Calculated properties

amorphous InZnO_x (In/Zn = 1/2), O atom (bonded to 2 In and 2 Zn; 2.86 Å from the defect) at an O vacancy holding one H (charge -1; as H on metal; the missing O was bonded to 3 In and 1 Zn; nearest metals In at 2.2 Å, In at 2.2 Å, Zn at 2.3 Å, In at 2.3 Å and In at 3.1 Å) by LAK on r2SCAN geometries (remark: such values missed their lab check; a learned potential made the glass; it may ionize in a larger cell; metals trap two of the electrons, and in HSE06 such forms are almost never as stable as charge +1) → ¹⁷O quadrupole coupling constant (C_Q) -2.48 MHz
amorphous InZnO_x (In/Zn = 5/1), O atom (bonded to 3 In and 1 Zn; 3.58 Å from the defect) at interstitial H (charge +1; as a hydroxyl; nearest metals Zn at 2.4 Å, In at 2.6 Å, In at 2.7 Å, In at 2.8 Å and Zn at 2.8 Å) by r²SCAN (remark: such values missed their lab check; a learned potential made the glass) → ¹⁷O quadrupole coupling constant (C_Q) 0.87 MHz, η_Q 0.53
amorphous Ga-Zn oxide (Ga:Zn = 1:1), O atom (bonded to 1 Ga and 2 Zn; 3.56 Å from the defect) at interstitial H (charge +1; as a hydroxyl; nearest metals Zn at 2.4 Å, Zn at 2.5 Å, Zn at 2.5 Å, Ga at 3.0 Å and Zn at 3.0 Å) by r²SCAN (remark: such values missed their lab check; a learned potential made the glass) → ¹⁷O quadrupole coupling constant (C_Q) 3.46 MHz, η_Q 0.77
amorphous GaZnO_x (Ga/Zn = 2/1), O atom (bonded to 1 Ga and 2 Zn; 2.75 Å from the defect) at interstitial H (charge +1; as a hydroxyl; nearest metals Ga at 2.3 Å, Zn at 2.6 Å, Zn at 2.6 Å, Ga at 3.1 Å and Zn at 3.1 Å) by r²SCAN (remark: such values missed their lab check; a learned potential made the glass) → ¹⁷O quadrupole coupling constant (C_Q) -5.34 MHz, η_Q 0.83
amorphous oxide with a metal composition of In:Ga:Zn = 1:3:2, O atom (bonded to 1 In and 2 Ga; 2.88 Å from the defect) at an O vacancy (charge +2; the missing O was bonded to 3 Ga; nearest metals Ga at 1.9 Å, Ga at 2.1 Å, Ga at 2.4 Å, Ga at 3.3 Å and Ga at 3.3 Å) by r²SCAN (remark: such values missed their lab check; a learned potential made the glass; includes a lasting rearrangement of the glass) → ¹⁷O quadrupole coupling constant (C_Q) 4.69 MHz, η_Q 0.66
amorphous oxide with a metal composition of In:Ga:Zn = 1:4:1, O atom (bonded to 3 Ga and 1 Zn; 2.80 Å from the defect) at an O vacancy holding one H (charge +1; as H on metal; the missing O was bonded to 2 Ga and 1 Zn; nearest metals Ga at 1.9 Å, Ga at 1.9 Å, Zn at 2.3 Å, Zn at 3.6 Å and Zn at 3.7 Å) by LAK on r2SCAN geometries (remark: such values missed their lab check; a learned potential made the glass) → ¹⁷O quadrupole coupling constant (C_Q) -2.77 MHz
amorphous oxide with a metal composition of In:Ga:Zn = 5:1:6, O atom (bonded to 4 In; 2.67 Å from the defect) at an O vacancy holding one H (charge -1; as H on metal; the missing O was bonded to 2 In and 2 Zn; nearest metals Zn at 2.0 Å, In at 2.0 Å, Zn at 2.2 Å, In at 2.4 Å and Zn at 3.1 Å) by HSE06 on r2SCAN geometries (remark: such values missed their lab check; a learned potential made the glass; it may ionize in a larger cell; metals trap two of the electrons, and in HSE06 such forms are almost never as stable as charge +1) → ¹⁷O quadrupole coupling constant (C_Q) -2.27 MHz
amorphous InZnO_x (In/Zn = 1/1), O atom (bonded to 2 In and 2 Zn; to 2 In and 1 Zn without the defect; 3.44 Å from the defect) at an O vacancy with one H 4.2 Å away (charge +1; as H on metal; the missing O was bonded to 3 In and 1 Zn; the metals nearest to the vacant site are In at 2.0 Å, In at 2.3 Å, In at 2.5 Å, Zn at 2.6 Å and Zn at 2.6 Å) by r²SCAN (remark: such values missed their lab check; a learned potential made the glass) → ¹⁷O quadrupole coupling constant (C_Q) -2.24 MHz, η_Q 0.76
amorphous In-Ga-Zn oxide (In:Ga:Zn = 4:1:1), O atom (bonded to 3 In; to 4 In without the defect; 3.64 Å from the defect) at an O vacancy holding one H (charge -1; as H on metal; the missing O was bonded to 4 In; nearest metals In at 1.6 Å, In at 2.0 Å, In at 2.3 Å, In at 2.7 Å and In at 3.8 Å) by HSE06 on r2SCAN geometries (remark: such values missed their lab check; a learned potential made the glass; it may ionize in a larger cell; metals trap two of the electrons, and in HSE06 such forms are almost never as stable as charge +1; the sign means little, as η is near 1) → ¹⁷O quadrupole coupling constant (C_Q) 4.06 MHz
amorphous InGaO_x (In/Ga = 1/2), O atom (bonded to 2 In and 2 Ga at 1.93 to 2.24 Å), defect-free, quenched sample 5 by LAK on r2SCAN geometries (remark: such values missed their lab check; a learned potential made the glass) → ¹⁷O quadrupole coupling constant (C_Q) 1.32 MHz
amorphous InZnO_x (In/Zn = 2/1), O atom (bonded to 3 In and 1 Zn; 3.43 Å from the defect) at an O vacancy holding one H (charge +1; as H on metal; the missing O was bonded to 2 In and 2 Zn; nearest metals Zn at 1.8 Å, Zn at 2.0 Å, In at 2.1 Å, In at 3.0 Å and In at 3.7 Å) by HSE06 on r2SCAN geometries (remark: such values missed their lab check; a learned potential made the glass; includes a lasting rearrangement of the glass) → ¹⁷O quadrupole coupling constant (C_Q) 1.02 MHz
amorphous oxide with a metal composition of In:Ga:Zn = 1:1:2, O atom (bonded to 1 In and 3 Zn; 3.90 Å from the defect) at interstitial H (charge +1; as a hydroxyl; nearest metals Zn at 2.5 Å, Zn at 2.5 Å, In at 2.7 Å, In at 2.7 Å and In at 2.7 Å) by HSE06 on r2SCAN geometries (remark: such values missed their lab check; a learned potential made the glass; includes a lasting rearrangement of the glass) → ¹⁷O quadrupole coupling constant (C_Q) -2.79 MHz
amorphous InGaO_x (In/Ga = 3/1), O atom (bonded to 2 In and 1 Ga; 3.36 Å from the defect) at interstitial H (charge -1; as a hydroxyl; nearest metals Ga at 2.3 Å, In at 2.6 Å, In at 2.8 Å, Ga at 3.0 Å and In at 3.3 Å) by HSE06 on r2SCAN geometries (remark: such values missed their lab check; a learned potential made the glass; the structure isn't a minimum in HSE06; it may ionize in a larger cell; metals trap two of the electrons, and in HSE06 such forms are almost never as stable as charge +1; includes a lasting rearrangement of the glass) → ¹⁷O quadrupole coupling constant (C_Q) 6.67 MHz
amorphous In-Ga-Zn oxide (In:Ga:Zn = 2:1:2), O atom (bonded to 2 In and 1 Zn; 3.33 Å from the defect) at two interstitial H from a split H2 (charge 0; as one H on metal and a hydroxyl; the metals nearest to either H are Zn at 1.6 Å, In at 2.7 Å, In at 2.8 Å, Zn at 2.8 Å and In at 3.1 Å) by HSE06 on r2SCAN geometries (remark: such values missed their lab check; a learned potential made the glass) → ¹⁷O quadrupole coupling constant (C_Q) 6.13 MHz
amorphous In-Ga-Zn oxide (In:Ga:Zn = 3:2:1), O atom (bonded to 3 In; 3.43 Å from the defect) at an O vacancy (charge +2; the missing O was bonded to 1 In, 2 Ga and 1 Zn; nearest metals In at 2.3 Å, Zn at 2.4 Å, Ga at 2.6 Å, Ga at 2.7 Å and Ga at 3.1 Å) by r²SCAN (remark: such values missed their lab check; a learned potential made the glass) → ¹⁷O quadrupole coupling constant (C_Q) 5.30 MHz, η_Q 0.47
amorphous oxide with a metal composition of In:Ga:Zn = 1:3:6, O atom (bonded to 2 Ga and 1 Zn; to 2 Ga and 2 Zn without the defect; 3.16 Å from the defect) at an O vacancy with one H 2.5 Å away (charge -1; as H on metal; the missing O was bonded to 1 Ga and 2 Zn; the metals nearest to the vacant site are Zn at 1.3 Å, Ga at 1.7 Å, Ga at 2.8 Å, Zn at 2.9 Å and Zn at 3.4 Å) by LAK on r2SCAN geometries (remark: such values missed their lab check; a learned potential made the glass; metals trap two of the electrons, and in HSE06 such forms are almost never as stable as charge +1) → ¹⁷O quadrupole coupling constant (C_Q) 3.21 MHz
amorphous In-Ga-Zn oxide (In:Ga:Zn = 10:1:1), O atom (bonded to 4 In; 3.11 Å from the defect) at interstitial H (charge -1; as H on metal; nearest metals In at 1.8 Å, Zn at 2.2 Å, In at 2.8 Å, In at 3.2 Å and In at 3.2 Å) by LAK on r2SCAN geometries (remark: such values missed their lab check; a learned potential made the glass; usually not the lowest form at this charge; includes a lasting rearrangement of the glass) → ¹⁷O quadrupole coupling constant (C_Q) 1.38 MHz
amorphous oxide with a metal composition of In:Ga:Zn = 1:2:1, O atom (bonded to 2 Ga and 1 Zn; 2.72 Å from the defect) at interstitial H (charge +1; as a hydroxyl; nearest metals Zn at 2.4 Å, Ga at 2.4 Å, In at 2.6 Å, In at 2.6 Å and In at 2.7 Å) by LAK on r2SCAN geometries (remark: such values missed their lab check; a learned potential made the glass) → ¹⁷O quadrupole coupling constant (C_Q) 4.28 MHz
amorphous oxide with a metal composition of In:Ga:Zn = 3:1:1, O atom (bonded to 3 In and 1 Ga; 3.11 Å from the defect) at an O vacancy (charge 0; the missing O was bonded to 1 In and 2 Ga; nearest metals In at 1.5 Å, Ga at 1.6 Å, Ga at 2.4 Å, Zn at 2.7 Å and In at 3.4 Å) by LAK on r2SCAN geometries (remark: such values missed their lab check; a learned potential made the glass) → ¹⁷O quadrupole coupling constant (C_Q) 3.47 MHz
amorphous InGaO_x (In/Ga = 1/5), O atom (neighbours Ga at 1.81 Å (which has 4 O), Ga at 1.84 Å (4 O), Ga at 2.04 Å (3 O); 2.94 Å from the defect) at an O vacancy (charge 0; the missing O was bonded to 4 Ga; nearest metals Ga at 1.5 Å, Ga at 2.0 Å, Ga at 2.3 Å, Ga at 2.4 Å and Ga at 3.3 Å) by HSE06 on r2SCAN geometries (remark: such values missed their lab check; a learned potential made the glass) → ¹⁷O quadrupole coupling constant (C_Q) 5.96 MHz, η_Q 0.74
amorphous oxide with a metal composition of In:Ga:Zn = 2:3:1, O atom (neighbours Ga at 1.82 Å (which has 4 O), Ga at 1.82 Å (4 O), Zn at 2.15 Å (5 O); 2.85 Å from the defect) at interstitial H (charge -1; as H on metal; nearest metals In at 1.8 Å, In at 2.1 Å, Ga at 2.7 Å, Ga at 2.8 Å and In at 3.2 Å) by r²SCAN (remark: such values missed their lab check; a learned potential made the glass; the structure isn't a minimum in HSE06; usually not the lowest form at this charge; includes a lasting rearrangement of the glass) → ¹⁷O quadrupole coupling constant (C_Q) 5.25 MHz, η_Q 0.49
amorphous InZnO_x (In/Zn = 1/5), O atom (bonded to 4 Zn at 1.92 to 2.16 Å), defect-free, quenched sample 3 by LAK on r2SCAN geometries (remark: such values missed their lab check; a learned potential made the glass) → ¹⁷O quadrupole coupling constant (C_Q) 2.76 MHz
amorphous oxide with a metal composition of In:Ga:Zn = 1:1:4, O atom (bonded to 1 In, 1 Ga and 2 Zn at 1.85 to 2.09 Å), defect-free, quenched sample 6 by r2SCAN with semicore states (remark: such values missed their lab check; a learned potential made the glass) → ¹⁷O quadrupole coupling constant (C_Q) 2.29 MHz
amorphous GaZnO_x (Ga/Zn = 1/5), O atom (bonded to 3 Zn; 3.91 Å from the defect) at an O vacancy holding one H (charge -1; as H on metal; the missing O was bonded to 1 Ga and 2 Zn; nearest metals Ga at 1.5 Å, Zn at 1.5 Å, Zn at 1.9 Å, Zn at 3.1 Å and Zn at 3.2 Å) by r²SCAN (remark: such values missed their lab check; a learned potential made the glass; it may ionize in a larger cell; metals trap two of the electrons, and in HSE06 such forms are almost never as stable as charge +1) → ¹⁷O quadrupole coupling constant (C_Q) 4.77 MHz, η_Q 0.39
amorphous oxide with a metal composition of In:Ga:Zn = 5:1:3, O atom (bonded to 1 In, 1 Ga and 2 Zn; 2.88 Å from the defect) at interstitial H (charge -1; as H on metal; nearest metals In at 1.8 Å, In at 2.0 Å, Zn at 2.5 Å, Zn at 2.7 Å and In at 2.9 Å) by LAK on r2SCAN geometries (remark: such values missed their lab check; a learned potential made the glass; usually not the lowest form at this charge) → ¹⁷O quadrupole coupling constant (C_Q) -1.49 MHz
amorphous InGaZnO4, O atom (bonded to 1 Ga and 2 Zn; to 1 In, 1 Ga and 2 Zn without the defect; 3.56 Å from the defect) at an O vacancy holding one H (charge -1; as H on metal; the missing O was bonded to 2 In and 1 Zn; nearest metals In at 1.8 Å, In at 1.9 Å, Zn at 2.2 Å, Ga at 2.8 Å and Ga at 3.0 Å) by HSE06 on r2SCAN geometries (remark: such values missed their lab check; a learned potential made the glass; the structure isn't a minimum in HSE06; it may ionize in a larger cell; metals trap two of the electrons, and in HSE06 such forms are almost never as stable as charge +1; the sign means little, as η is near 1) → ¹⁷O quadrupole coupling constant (C_Q) 3.50 MHz
amorphous InGaO_x (In/Ga = 2/1), O atom (bonded to 4 In at 2.06 to 2.22 Å), defect-free, quenched sample 4 by LAK on r2SCAN geometries (remark: such values missed their lab check; a learned potential made the glass) → ¹⁷O quadrupole coupling constant (C_Q) 2.31 MHz
amorphous oxide with a metal composition of In:Ga:Zn = 2:1:3, O atom (bonded to 2 In, 1 Ga and 1 Zn at 1.89 to 2.30 Å), defect-free, quenched sample 7 by LAK on r2SCAN geometries (remark: such values missed their lab check; a learned potential made the glass; the sign means little, as η is near 1) → ¹⁷O quadrupole coupling constant (C_Q) -1.17 MHz
amorphous Ga2O3, O atom (bonded to 3 Ga; 3.33 Å from the defect) (the higher in coupling of 2 such) at an O vacancy (charge +2; the missing O was bonded to 3 Ga; nearest metals Ga at 1.7 Å, Ga at 2.0 Å, Ga at 2.8 Å, Ga at 3.3 Å and Ga at 3.3 Å) by HSE06 on r2SCAN geometries (remark: such values missed their lab check; a learned potential made the glass; includes a lasting rearrangement of the glass) → ¹⁷O quadrupole coupling constant (C_Q) 6.86 MHz